Simulation summary

rev-vdW-DF2 predicts that substitutional Ir at a lattice site 4.0 Å below the stepped Mo(321) surface (remark: this method missed its lab check on pure metals) has an energy to replace one molybdenum atom with iridium using the elemental solids as reservoirs of 0.24 eV. r2SCAN+rVV10 on rescaled rev-vdW-DF2 geometries predicts that Sc in place of one Al atom 4.3 Å below the Al/Rh-terminated RhAl(110) surface (remark: the same calculation in rev-vdW-DF2 missed its lab check on pure metals) has an energy to replace one aluminum atom with scandium using the elemental solids as reservoirs of 0.24 eV.